r2SCAN on r2SCAN+rVV10 geometries gives a surface Mo atom (bonded to 2 O, H and 10 Mo, and to C of the adsorbate; 1.1 Å below the adsorbate-free surface's top heavy atom) beside intact adsorbed MgCp2 on Mo(110) with half a monolayer of O adsorbed at three-fold hollows in a (2×1) pattern (0.89 nm⁻² coverage) (remark: partly dissociated, with a bond stretched by over 18%) a ground-state q<sub>Bader</sub>(Mo) of 0.69 e and a Bader charge of Mo with the core hole (hole charge included) of 0.23 e.